First-principles data

According to r²SCAN+rVV10, a loss peak (mostly the O-H stretch of OH bonded to Ga) in the infrared difference spectrum (after less before, reacting groups only, field normal to the surface, 20 cm-1 line width) of the step O-H* + O-ZnEt* → (O)2Zn* + C2H6 (earlier: ZnEt2 binds at O-H and loses Et as C2H6) on a-InGaZnO$_4$ surface at a coverage of 6.9 OH/nm² (in-plane cell area of 1.2 nm²) (remark: such values missed their lab check in r2SCAN+rVV10; one small patch, and a learned potential made the glass; the product may have lower forms) has a harmonic wavenumber of 3813 cm-1.